Simulation summary

## Ba2VN3 [Cmcm, no. 63], neutral N vacancy (Vac_N) (5-fold site), 36-atom cell, from the pure elements
r2SCAN+rVV10 results
energy of formation: 2.77 eV

## NbCo2Cu [Fm-3m]
LAK results
density of states N(E) averaged over approximately EF ± 0.4 eV: 0.435 states/eV per atom

## BiAlTe3 [P21/m, no. 11]
DFT-LDA results
remark: doubtful: it includes the strain energy of another functional's geometry
formation enthalpy: -0.19 eV atom⁻¹

## NiCuGa4 [Fmmm, no. 69], Li on the Ni site (LiNi), 1 in 4
DFT (PBEsol) results
substitution energy: 0.84 eV

## Cs2K2ZnSb2 [R-3m], As substituting for Sb, 1 in 8
DFT (PBEsol) results
substitution energy: 0.03 eV

## CaGeSeO6 (11-20) [P312, no. 149], 4.9 Å film
HISS+SOC results
computed band gap Eg: 5.56 eV

## ordered Mg1.5Zn1.5La (11-20) [R3m, no. 160], 12.5 Å film
DFT (PBEsol) results
workfunction: 3.52 eV

## Hf4GeC2S [P-6m2, no. 187], neutral Hf interstitial (Hf_i), 32-atom cell, from the pure elements
DFT (r2SCAN) results
remark: doubtful
energy of formation: 2.52 eV

## Bi2Se2Te [R3m, no. 160], 2D sheet, 2 layers
PBEsol+D3(BJ) results
remark: doubtful
ionization potential (IP): 5.02 eV

## Ti6CuAl2 [P-62m]
DFT (r2SCAN) results
density of states N(E) averaged over approximately EF ± 0.4 eV: 1.018 states/eV per atom
Voigt–Reuss–Hill shear modulus: 71.10 GPa
VRH Young's modulus: 179.9 GPa
elastic constant C11: 223.2 GPa
elastic constant C12: 95.77 GPa
elastic constant C13: 76.77 GPa

## Hf3Rh2In3 [P31m, no. 157], Zn on the In site (ZnIn), 1 in 18
hybrid DFT (HSE06) results
substitution energy: 0.27 eV

## Mo4AlS8 (001) [I-4m2, no. 119], 4.8 Å film
hybrid DFT (HSE06) results
largest atomic spin magnetic moment: 0.206 Bohr magnetons

## SrGeOSe2 [P212121], (100) surface, 9.3 Å film
hybrid DFT (HSE06) results
ionization potential (IP): 6.03 eV

## InSn [Pmmn, no. 59], Zn on the In site (ZnIn), 6.25% Zn
hybrid DFT (HSE06) results
density of states N(E) averaged over approximately EF ± 0.4 eV: 0.425 states/eV per atom

## V3Cr5 [P4/mmm], neutral Cr vacancy (next to 8 V), 32-atom cell
hybrid DFT (HSE06) results
density of states N(E) averaged over approximately EF ± 0.4 eV: 0.538 states/eV per atom

## Y3AgZn2 [P4/mmm, no. 123]
r2SCAN+SOC results
cell volume per atom: 23.0 A^3/atom

## Nb7Au [P4/mmm, no. 123], neutral Au vacancy (VAu), 32-atom cell, Au-rich
r2SCAN+rVV10 results
energy of formation: 3.20 eV

## Hf6CuZn5 [C2/m, no. 12], neutral Zn vacancy (VZn) (site 3 of 3), 24-atom cell
DFT-LDA results
density of states N(E) averaged over approximately EF ± 0.4 eV: 0.823 states/eV per atom

## SrPd2GaSn [P4/nmm], (100) surface, 6.9 Å film
DFT (r2SCAN) results
workfunction: 3.61 eV

## ordered Mg0.4Hg0.2Zn0.4Te (100) [Imm2, no. 44], 8.9 Å film
r2SCAN+rVV10 results
surface energy: 0.39 J/m^2

## In3Al4N7 [Imm2, no. 44], neutral N vacancy (VN) (next to 3 Al and 1 In), 28-atom cell
DSH results
computed HOMO-LUMO energy gap ΔEHL: 0.000 eV

## Y2Pd2In (100) [P4/mbm, no. 127], 3.8 Å film
hybrid DFT (HSE06) results
remark: doubtful: it includes the strain energy of another functional's geometry
surface energy: 1.32 J/m^2

## Ir7NiGe4 [C2/m, no. 12]
DFT (PBEsol) results
cell volume per atom: 13.9 A^3/atom

## AuCuSn2 [P-3m1, no. 164], neutral Au vacancy (VAu) (next to 2 Au and 6 Sn), 36-atom cell
r2SCAN+D3(BJ)-ATM results
density of states N(E) averaged over approximately EF ± 0.4 eV: 0.331 states/eV per atom